First-principles data

adsorbate-free Co(0001), surface Co atom (bonded to 9 Co, and to C and N of the adsorbate; 0.1 Å below the adsorbate-free surface's top heavy atom) beside intact adsorbed benzotriazole, surface coverage 1.19 nm⁻² by PBEsol ΔSCF on r²SCAN+rVV10 geometries (remark: its lab check passed, but had no case like this; its calibration, in a metal, may not carry over; about the mean of a spin-split line) => EB(Co 2p3/2) (EF = 0, calibrated to one experimental line) 778.11 eV